Calculated properties

* magnesium mercury zinc sulfide MgHgZn₂S₄ (space group P3m1), under biaxial strain of +2.4% in the (0001) plane: PBE cell length a 4.078 Å, c lattice constant 12.89 Å, volumetric mass density 4.328 g cm⁻³, average distance from each atom to its closest neighbor 2.422 Å, shortest center-to-vertex distance in the Hg coordination polyhedron 2.558 Å, longest Hg–neighbour distance in the first coordination sphere 2.585 Å
* CsMgF3 (space group Pm-3m): PBEsol cell length a 4.174 Å, volumetric mass density 4.892 g cm⁻³, average distance from each atom to its closest neighbor 2.260 Å, shortest center-to-vertex distance in the Cs coordination polyhedron 2.951 Å, longest Cs–neighbour distance in the first coordination sphere 2.951 Å